uncovered (110) face of molybdenum, N atom (bonded to C and N, and to 2 Mo of the surface) of intact adsorbed benzotriazole, coverage 0.89 per nm² by r²SCAN ΔSCF on r²SCAN+rVV10 geometries (remark: not checked against measurements) → core-level N 1s binding-energy shift (relative to N bonded to N and C in gaseous benzotriazole, after adding the adsorbate-free surface's work function) -1.15 eV, initial-state part of the N 1s shift (relative to N bonded to N and C in gaseous benzotriazole, after adding the adsorbate-free surface's work function) 2.32 eV, final-state (screening) part of the N 1s shift (relative to N bonded to N and C in gaseous benzotriazole, after adding the adsorbate-free surface's work function) -3.47 eV
substitutional Cu at the Mo site 1.5 Å below the Si-terminated Mo₃Si(110) surface, Cu relaxes off the site by r²SCAN+rVV10 on rescaled rev-vdW-DF2 geometries (remark: the same calculation in rev-vdW-DF2 missed its lab check on pure metals) → substitution energy (Cu taken from solid Cu, Mo returned to solid Mo) 1.40 eV, segregation energy (from the like site 4.1 Å deep, negative if this site is favored) -0.45 eV